DFT results

compound & symmetry & functional & theoretical lowest direct band-gap energy E$_{dir}$ [eV] & hole eff. mass (directional harmonic avg.) [m₀] \\
\hline
CuScSe$_{2}$ & P3m1 & HSEsol & 2.239 & 0.403 \\